Calculations on HI adsorbed on the Mo (110) facet with r2SCAN+rVV10//rev-vdW-DF2 (remark: the same calculation in rev-vdW-DF2 missed its lab check on binding energies; some starts fell apart, so it may be short-lived) yield a ΔG of adsorption at 200 °C and a pressure of 10 Pa, harmonic adsorbate model of 0.09 eV, a ΔG of adsorption at 300 °C and a pressure of 10 Pa, harmonic adsorbate model of 0.31 eV and a ΔG of adsorption at 400 °C and a pressure of 10 Pa, harmonic adsorbate model of 0.53 eV.
Calculations on O2 adsorbed on Rh(211) with rev-vdW-DF2 (remark: this method missed its lab check on binding energies; some starts fell apart, so it may be short-lived) yield a ΔG of adsorption at 200 °C and a pressure of 10 Pa, harmonic adsorbate model of -1.01 eV, a ΔG of adsorption at 300 °C and a pressure of 10 Pa, harmonic adsorbate model of -0.77 eV and a ΔG of adsorption at 400 °C and a pressure of 10 Pa, harmonic adsorbate model of -0.52 eV.
With r2SCAN+rVV10//rev-vdW-DF2, we obtain for Hacac* on Ru(10-15) (Hacac: acetylacetone (enol)) (remark: the same calculation in rev-vdW-DF2 missed its lab check on binding energies) a ΔG of adsorption at 200 °C and a pressure of 10 Pa, harmonic adsorbate model of -1.43 eV, a ΔG of adsorption at 300 °C and a pressure of 10 Pa, harmonic adsorbate model of -1.13 eV and a ΔG of adsorption at 400 °C and a pressure of 10 Pa, harmonic adsorbate model of -0.85 eV.
Calculations on HF adsorbed on Al-terminated RuAl(100) with optB88-vdW//rev-vdW-DF2 (remark: the same calculation in rev-vdW-DF2 missed its lab check on binding energies; some starts fell apart, so it may be short-lived) yield a ΔG of adsorption at 200 °C and a pressure of 10 Pa, harmonic adsorbate model of 0.62 eV, a ΔG of adsorption at 300 °C and a pressure of 10 Pa, harmonic adsorbate model of 0.82 eV and a ΔG of adsorption at 400 °C and a pressure of 10 Pa, harmonic adsorbate model of 1.01 eV.
With optB88-vdW//rev-vdW-DF2, we obtain for surface-bound O2 on silicon-terminated Mo3Si(110) (remark: the same calculation in rev-vdW-DF2 missed its lab check on binding energies) a ΔG of adsorption at 200 °C and a pressure of 10 Pa, harmonic adsorbate model of -1.38 eV, a ΔG of adsorption at 300 °C and a pressure of 10 Pa, harmonic adsorbate model of -1.14 eV and a ΔG of adsorption at 400 °C and a pressure of 10 Pa, harmonic adsorbate model of -0.90 eV.
With optB88-vdW//rev-vdW-DF2, we obtain for Cu(111) with adsorbed cyclo-C(O)CH2CHCHCHCHCHCH (remark: the same calculation in rev-vdW-DF2 missed its lab check on binding energies) a ΔG of adsorption at 200 °C and a pressure of 10 Pa, harmonic adsorbate model of 0.26 eV, a ΔG of adsorption at 300 °C and a pressure of 10 Pa, harmonic adsorbate model of 0.56 eV and a ΔG of adsorption at 400 °C and a pressure of 10 Pa, harmonic adsorbate model of 0.84 eV.
Calculations on Ni(dmap)2 adsorbed on Ni/Si-terminated NiSi(111) (dmap: 1-dimethylamino-2-propoxide) with optB88-vdW//rev-vdW-DF2 (remark: the same calculation in rev-vdW-DF2 missed its lab check on binding energies; some starts fell apart, so it may be short-lived) yield a ΔG of adsorption at 200 °C and a pressure of 10 Pa, harmonic adsorbate model of -1.34 eV, a ΔG of adsorption at 300 °C and a pressure of 10 Pa, harmonic adsorbate model of -1.05 eV and a ΔG of adsorption at 400 °C and a pressure of 10 Pa, harmonic adsorbate model of -0.76 eV.
Calculations on adsorbed AlH2(N(CH3)2) on NiAl(110) with Al/Ni termination with r2SCAN+rVV10//rev-vdW-DF2 (remark: the same calculation in rev-vdW-DF2 missed its lab check on binding energies) yield a ΔG of adsorption at 200 °C and a pressure of 10 Pa, harmonic adsorbate model of -1.39 eV, a ΔG of adsorption at 300 °C and a pressure of 10 Pa, harmonic adsorbate model of -1.11 eV and a ΔG of adsorption at 400 °C and a pressure of 10 Pa, harmonic adsorbate model of -0.83 eV.
Calculations on Hacac adsorbed on Al/Ir-terminated IrAl(110) (Hacac: acetylacetone (enol)) with rev-vdW-DF2 (remark: this method missed its lab check on binding energies) yield a ΔG of adsorption at 200 °C and a pressure of 10 Pa, harmonic adsorbate model of 0.04 eV, a ΔG of adsorption at 300 °C and a pressure of 10 Pa, harmonic adsorbate model of 0.35 eV and a ΔG of adsorption at 400 °C and a pressure of 10 Pa, harmonic adsorbate model of 0.66 eV.
Calculations on HI adsorbed on the W (110) facet with RPBE//rev-vdW-DF2 (remark: the same calculation in rev-vdW-DF2 missed its lab check on binding energies) yield a ΔG of adsorption at 200 °C and a pressure of 10 Pa, harmonic adsorbate model of 0.84 eV, a ΔG of adsorption at 300 °C and a pressure of 10 Pa, harmonic adsorbate model of 1.06 eV and a ΔG of adsorption at 400 °C and a pressure of 10 Pa, harmonic adsorbate model of 1.28 eV.
Calculations on C6H6 on the Si-terminated (111) surface of C54-phase TiSi2 with r2SCAN+rVV10//rev-vdW-DF2 (remark: the same calculation in rev-vdW-DF2 missed its lab check on binding energies) yield a ΔG of adsorption at 200 °C and a pressure of 10 Pa, harmonic adsorbate model of 0.61 eV, a ΔG of adsorption at 300 °C and a pressure of 10 Pa, harmonic adsorbate model of 0.83 eV and a ΔG of adsorption at 400 °C and a pressure of 10 Pa, harmonic adsorbate model of 1.04 eV.
With r2SCAN+rVV10//rev-vdW-DF2, we obtain for Zn(iPr-amd)(C2H5) adsorbed on Co(0001) (iPr-amd: N,N'-diisopropylacetamidinate) (remark: the same calculation in rev-vdW-DF2 missed its lab check on binding energies) a ΔG of adsorption at 200 °C and a pressure of 10 Pa, harmonic adsorbate model of -1.02 eV, a ΔG of adsorption at 300 °C and a pressure of 10 Pa, harmonic adsorbate model of -0.68 eV and a ΔG of adsorption at 400 °C and a pressure of 10 Pa, harmonic adsorbate model of -0.34 eV.
With rev-vdW-DF2, we obtain for EtCpH adsorbed on Si-terminated IrSi(011) (axes b < a < c) (EtCpH: 1-ethylcyclopentadiene) (remark: this method missed its lab check on binding energies) a ΔG of adsorption at 200 °C and a pressure of 10 Pa, harmonic adsorbate model of -0.49 eV, a ΔG of adsorption at 300 °C and a pressure of 10 Pa, harmonic adsorbate model of -0.18 eV and a ΔG of adsorption at 400 °C and a pressure of 10 Pa, harmonic adsorbate model of 0.12 eV.
Calculations on surface-bound (CH3)3CNH2 on aluminum-terminated Al3Ta(110) with rev-vdW-DF2 (remark: this method missed its lab check on binding energies) yield a ΔG of adsorption at 200 °C and a pressure of 10 Pa, harmonic adsorbate model of 0.16 eV, a ΔG of adsorption at 300 °C and a pressure of 10 Pa, harmonic adsorbate model of 0.42 eV and a ΔG of adsorption at 400 °C and a pressure of 10 Pa, harmonic adsorbate model of 0.68 eV.
Calculations on AlCp adsorbed on Al/Rh-terminated RhAl(110) with optB88-vdW//rev-vdW-DF2 (remark: the same calculation in rev-vdW-DF2 missed its lab check on binding energies) yield a ΔG of adsorption at 200 °C and a pressure of 10 Pa, harmonic adsorbate model of -1.79 eV, a ΔG of adsorption at 300 °C and a pressure of 10 Pa, harmonic adsorbate model of -1.55 eV and a ΔG of adsorption at 400 °C and a pressure of 10 Pa, harmonic adsorbate model of -1.31 eV.
With optB88-vdW//rev-vdW-DF2, we obtain for surface-bound SiCl4 on silicon-terminated Mo5Si3(110) (remark: the same calculation in rev-vdW-DF2 missed its lab check on binding energies) a ΔG of adsorption at 200 °C and a pressure of 10 Pa, harmonic adsorbate model of 0.66 eV, a ΔG of adsorption at 300 °C and a pressure of 10 Pa, harmonic adsorbate model of 0.89 eV and a ΔG of adsorption at 400 °C and a pressure of 10 Pa, harmonic adsorbate model of 1.12 eV.
Calculations on the Al-terminated γ-TiAl(110) surface with adsorbed Al(CH3CH(CH2)CH3)2F with rev-vdW-DF2 (remark: this method missed its lab check on binding energies) yield a ΔG of adsorption at 200 °C and a pressure of 10 Pa, harmonic adsorbate model of -0.23 eV, a ΔG of adsorption at 300 °C and a pressure of 10 Pa, harmonic adsorbate model of 0.07 eV and a ΔG of adsorption at 400 °C and a pressure of 10 Pa, harmonic adsorbate model of 0.37 eV.
With optB88-vdW//rev-vdW-DF2, we obtain for SiFI3 adsorbed on Ti5Si3(0001) exposing both Si and Ti atoms (remark: the same calculation in rev-vdW-DF2 missed its lab check on binding energies; some starts fell apart, so it may be short-lived) a ΔG of adsorption at 200 °C and a pressure of 10 Pa, harmonic adsorbate model of -0.76 eV, a ΔG of adsorption at 300 °C and a pressure of 10 Pa, harmonic adsorbate model of -0.52 eV and a ΔG of adsorption at 400 °C and a pressure of 10 Pa, harmonic adsorbate model of -0.27 eV.
With rev-vdW-DF2, we obtain for SiBr3I adsorbed on Si-terminated tetragonal MoSi2(112) (remark: this method missed its lab check on binding energies; an adsorbate has partly split) a ΔG of adsorption at 200 °C and a pressure of 10 Pa, harmonic adsorbate model of 0.19 eV, a ΔG of adsorption at 300 °C and a pressure of 10 Pa, harmonic adsorbate model of 0.44 eV and a ΔG of adsorption at 400 °C and a pressure of 10 Pa, harmonic adsorbate model of 0.68 eV.
With rev-vdW-DF2, we obtain for SiI3OC(CH3)(CHC(CH3)(O)) adsorbed on Ru/Si-terminated CsCl-type RuSi(110) (remark: this method missed its lab check on binding energies; a lower, chelated state may have been missed) a ΔG of adsorption at 200 °C and a pressure of 10 Pa, harmonic adsorbate model of -0.11 eV, a ΔG of adsorption at 300 °C and a pressure of 10 Pa, harmonic adsorbate model of 0.22 eV and a ΔG of adsorption at 400 °C and a pressure of 10 Pa, harmonic adsorbate model of 0.55 eV.